Computed values

lithium indium diselenide (LiInSe2) in R-3m by derived from DFT (r2SCAN) -> band gap of the r2SCAN run from which G0W0 starts 1.30 eV
CdCu2SiS4 in Pmn2_1 by derived from DFT (r2SCAN) -> band gap of the r2SCAN run from which G0W0 starts 1.41 eV
In4Sc2O9 in P-3c1 by derived from DFT (r2SCAN) -> band gap of the r2SCAN run from which G0W0 starts 3.06 eV
CuSi2P3 in Cc by derived from DFT (r2SCAN) -> band gap of the r2SCAN run from which G0W0 starts 0.52 eV
WMnLi2O6 in R3, start: r²SCAN by DFT (r2SCAN) -> band gap of the r2SCAN run from which G0W0 starts 1.61 eV
W2BaO6 in C2/m by derived from DFT (r2SCAN) -> band gap of the r2SCAN run from which G0W0 starts 1.60 eV
YTlS2 in R-3m by derived from DFT (r2SCAN) -> band gap of the r2SCAN run from which G0W0 starts 1.77 eV
pyrochlore bismuth zirconate by derived from DFT (r2SCAN) -> band gap of the r2SCAN run from which G0W0 starts 3.32 eV
Sr3Sc4O9 in R3 by derived from DFT (r2SCAN) -> band gap of the r2SCAN run from which G0W0 starts 4.14 eV
indium disilicate (In2Si2O7) in C2/m by derived from DFT (r2SCAN) -> band gap of the r2SCAN run from which G0W0 starts 3.65 eV
VMg4O5 in I4/m, start: r²SCAN by DFT (r2SCAN) -> band gap of the r2SCAN run from which G0W0 starts 2.04 eV
thallium(III) sulfide (Tl2S3) in Cmc2_1 by derived from DFT (r2SCAN) -> band gap of the r2SCAN run from which G0W0 starts 0.90 eV
HgAs2O6 in P-31m by derived from DFT (r2SCAN) -> band gap of the r2SCAN run from which G0W0 starts 1.50 eV
NbZrFeO6 in P4_2nm by DFT (r2SCAN) -> band gap of the r2SCAN run from which G0W0 starts 1.86 eV
MgCa4O5 in C2/m by derived from DFT (r2SCAN) -> band gap of the r2SCAN run from which G0W0 starts 4.47 eV
CrGeSbO6 in P4_2nm, start: r²SCAN by DFT (r2SCAN) -> band gap of the r2SCAN run from which G0W0 starts 2.06 eV
rock-salt manganese(II) oxide, start: r²SCAN by DFT (r2SCAN) -> band gap of the r2SCAN run from which G0W0 starts 1.64 eV
Os2Ge3 in P-4c2 by derived from DFT (r2SCAN) -> band gap of the r2SCAN run from which G0W0 starts 1.02 eV
Bi2Te3O10 in C2/c by derived from DFT (r2SCAN) -> band gap of the r2SCAN run from which G0W0 starts 3.27 eV
Nb3Sr2LiO10 in I-4m2 by derived from DFT (r2SCAN) -> band gap of the r2SCAN run from which G0W0 starts 2.09 eV
chalcopyrite silver gallium sulfide in I-42d by derived from DFT (r2SCAN) -> band gap of the r2SCAN run from which G0W0 starts 1.61 eV